DFT results

* aqueous cleavage of the In-O bond of In(OH)2(H2O)-OZn(OH)(H2O)2 (a cluster model of an oxide of In, Ga, Zn or Sn, such as IGZO or ITO) by H2O2 (keeping its O-O bond), extra explicit waters: 3, etchant: 1 M, path: new group binds to the metal first: PBE0-D3(BJ)/SMD//B3LYP-D4 (remark: this method missed its lab check; includes the metal's uptake of water; the metal may hold too few waters; forms with a further bridge, which can be much lower, were left out) reactant-complex free energy at 25 °C, referenced to the free reactants -8.4 kJ/mol, ΔG_TS1 relative to the sum of the isolated reactants (In–O bond making, T = 25 °C) 7.1 kJ/mol, free-energy difference at 25 °C (first intermediate, with the bond intact and a non-water entering group attached to the metal, minus separated reactants) 0.5 kJ/mol, ΔG‡(TS2, H transfer) measured from the separated reactants at 25 °C -0.8 kJ/mol, G(INT2) − G(separated reactants) at 25 °C (bond intact, new non-aqua ligand on the metal) -7.3 kJ/mol, free energy of the third activated complex (H transfer) relative to the sum of the individual reactant free energies at 25 °C 13.8 kJ/mol
* the aqueous cleavage of the Si-C bond of Si(OH)3-CH2SiH3 (a cluster model of SiC or SiCO) by water, 4 further explicit waters, in pure water, associative path: ωB97M-V/C-PCM//B3LYP-D4 (remark: this method missed its lab check) reactant-complex free energy at 25 °C, referenced to the free reactants 13.8 kJ/mol, free energy of TS1 with respect to the isolated reactants at 25 °C (Si–O formation with 2 H transfers) 107.7 kJ/mol, relative Gibbs energy of the intermediate adduct (25 °C, separated reactants taken as zero) 110.5 kJ/mol, free energy of the second transition state (Si–C bond breaking and hydrogen transfer) relative to the isolated reactants at 25 °C 189.7 kJ/mol, ΔGPC relative to isolated reactants (T = 25 °C) -60.6 kJ/mol